First-principles data

amorphous SiO2, one triplet O2 molecule, at one cell's bottleneck, in a ring of 9 Si and 9 O atoms, centred 2.25 Å from the nearest atom of the undisturbed glass, closest contact O to O 2.56 Å, at the transition state
functional: r2SCAN+rVV10
remark: a learned potential made the glass; the search can miss sites where the gas takes an electron or reacts
total Bader charge of the molecule: -0.03 e
molecular spin population as a fraction of that of the isolated molecule: 0.99
intramolecular bond distance: 1.224 Å
maximum host-atom displacement: 0.29 Å
glass deformation energy E_def: 0.27 eV

neutral Ge–Sn bond hydrolysis in GeF₃–SnH₃ (GeSn cluster model) in water, extra explicit H2O: 3, medium: pure water, mechanism: associative
functional: ωB97M-V/C-PCM//B3LYP-D4
remark: this method missed its lab check
maximum Gibbs energy rise from the reactants or any minimum to a later transition state at 25 °C: 175.6 kJ/mol
lg(k/s⁻¹) per bond from Eyring theory in pure H2O at 25 °C: -18.0

bond scission of adsorbed SiH₃SiH that gives SiH₃* and SiH* on Si-terminated C54-type TiSi₂(111)
functional: harmonic transition-state theory on RPBE//rev-vdW-DF2
remark: the saddle has no imaginary mode on a rigid slab
log10 of the forward rate constant in s⁻¹ at 200 °C: 6.5
log10 of the forward rate constant in s⁻¹ at 300 °C: 7.3
log10 of the forward rate constant in s⁻¹ at 400 °C: 8.0
lg(k_rev/s⁻¹) at 300 °C, site-normalised, unit coverages: 9.6

baddeleyite-type HfO₂, N at the O position next to N at the O position, charge +1, spin 1/2, on the O site with 3 Hf at a mean 2.08 Å and the O site with 3 Hf at a mean 2.08 Å, about C1 symmetry, nucleus: Hf with 6 O at 2.04 to 2.26 Å and 1 N at 2.19 Å, 3.04 Å from the atom with the most spin
functional: DD-PBE0 on HSE06 geometries
spin density integrated over the atom's Voronoi cell: 0.036 electrons

zinc-blende GeSi (F4̄3m), Zr at the Si position
functional: DFT-HSE06
stable dopant charge state q (the only one): 0.00 e

elementary step TaF* + H* → Ta* + HF* on TaSi₂(101̄2) with Si termination
functional: harmonic transition-state theory on r2SCAN+rVV10//rev-vdW-DF2
remark: the same calculation in rev-vdW-DF2 missed its lab check on barriers; only an estimate, as no saddle converged
log10 k_fwd (s⁻¹ per site, unit coverages) at 200 °C: -17.3
log10 k_fwd (s⁻¹ per site, unit coverages) at 300 °C: -11.6
log10 k_fwd (s⁻¹ per site, unit coverages) at 400 °C: -7.6

asymmetric 48.2° grain boundary (5 -7 1)/(-1 -1 1) (Σ15) in fluorite NiSi2
functional: DFT-r2SCAN
largest void radius, taken to atomic centers with no atomic radius subtracted: 2.56 Å

Si, C substitutional next to a N interstitial defect, charge 0, spin 1/2, about C1 symmetry, nucleus: Si with 1 N at 1.79 Å and 3 Si at 2.33 to 2.45 Å, 3.05 Å from the atom with the most spin
functional: PBEsol on HSE06 geometries
spin density integrated over the atom's Voronoi cell: 0.016 electrons

clean Co(0001), ordered monolayer of the carboxylic acid C12H24O2 (R-COOH → RCOO* + ½ H2, R = undecyl), 1-molecule cell, 4.76 molecules/nm²
functional: optB88-vdW on rev-vdW-DF2 geometries
remark: not checked against measurements; uncertain by about 0.2 μB
FM slab spin moment difference, coated minus uncoated: -0.1 μB per molecule

the reaction CH3NC(CH3)NCH2* + O* → CH3NC(CH3)NCH* + OH* on Ir(111)
functional: r2SCAN+rVV10//rev-vdW-DF2
remark: the same calculation in rev-vdW-DF2 missed its lab check
barrier height from the separately adsorbed reactants: 1.49 eV

alpha-GeTe (R3m), Na on Ge's site
functional: DD-RSH-CAM
Na–Te nearest-neighbour bond length for charge -1: 3.05 Å
off-center displacement of Na (charge state -1): 0.16 Å

amorphous In-Ga-Zn oxide (In:Ga:Zn = 1:1:2), O atom (bonded to 2 Ga and 1 Zn at 1.85 to 1.90 Å), defect-free, quenched sample 1
functional: r2SCAN with semicore states
remark: such values missed their lab check; a learned potential made the glass
¹⁷O quadrupolar coupling constant C_Q: 5.17 MHz

TaN (P6̄m2), Al diffusion via vacancies, N-substitutional, in a pair with V_N, rich limits at Δμi = 0 or zero vacancy formation energy, whichever is reached first, without other compounds
functional: RPBE on r2SCAN geometries
remark: the same calculation in r2SCAN missed its lab check; may not be converged with the cell's size; an upper bound; diffusion in real samples may be far faster
activation energy of diffusion with equilibrium vacancies, Ta-rich: 5.21 eV
activation energy of diffusion with equilibrium vacancies, N-rich: 7.10 eV

model structure 3 for the SiO₂-on-Si(001) system, Si dangling bond (backed by three O) with added F (charge 0; 3.9 Å into the amorphous SiO2 from the interface; nearest its centre are Si at 0.8 Å, F at 0.8 Å and O at 2.0 Å) in a stack
functional: PBEsol on HSE06 geometries
remark: atoms' shifts narrowly missed their lab check; one small model of the interface
defect-induced ΔEB(O 1s) (initial state, averaged over 3 atoms 3.9 Å from the defect center): 0.00 eV
initial-state O 1s BE shift due to the defect for the atom with the lower of 2 distinct values 4.0 Å from its center: -0.04 eV
defect-induced chemical shift of the oxygen 1s binding energy (initial state, one atom, higher-valued of 2 environments at 4.0 Å from the defect centre): 0.02 eV
initial-state shift in the 1s binding energy of one oxygen atom caused by the defect centered 4.2 Å away: 0.03 eV
initial-state shift in the 2p binding energy of one silicon atom caused by the defect centered 4.5 Å away: -0.03 eV
initial-state shift in the 1s binding energy of one oxygen atom caused by the defect centered 4.5 Å away: 0.03 eV

MoF6 adsorbed on amorphous InGaZnO4 with 6.9 OH per nm², coverage 0.86 per nm², intact
functional: r2SCAN+rVV10
remark: one small patch, and a learned potential made the glass; the surface is metastable, as it has a lower form; at best metastable, as a reacted form is lower in r2SCAN+rVV10; a bond of the surface opens
Bader net charge on the adsorbed molecule or its fragments: -0.73 e
vacuum energy level shift on adsorption: 1.15 eV

L12 ScPd₃ (Pm3̄m), no grain boundaries, completely diffuse surface scattering, orientation average
functional: PBEsol + a Boltzmann size-effect model
remark: not checked against measurements; its bulk resistivity comes from a calculation that missed its lab check
square-wire resistivity at 295 K and 5 nm linewidth: 38.2 μΩ-cm
square-wire resistivity at 295 K and 10 nm linewidth: 25.5 μΩ-cm
square-wire resistivity at 295 K and 20 nm linewidth: 18.6 μΩ-cm
square-wire resistivity at 295 K and 50 nm linewidth: 14.3 μΩ-cm